V_O–S complex near the a-Al₂O₃/a-InGaZnO₄ interface, 0.2 Å deep in a-InGaZnO₄, measured from interface 1; HISS (remark: one site in one model; a metastable level in HSE06; the glass itself may hold the carrier; the same calculation in HSE06 missed its lab check); thermodynamic charge-state transition energy (+2/+1) measured from the valence band top of amorphous InGaZnO₄: 3.37 eV
oxygen vacancy (V_O) close to the interface between amorphous SiO₂ and amorphous InGaZnO₄ (model 2), 0.5 Å deep in a-InGaZnO₄, measured from interface 2; HSE06 (remark: one site in one model; one charge is only metastable; the glass itself may hold the carrier; the defect moves or rebonds away from this site; a lower structure may be missing; this method missed its lab check); thermodynamic charge-state transition energy (+2/0) measured from the valence band top of amorphous InGaZnO₄: 3.15 eV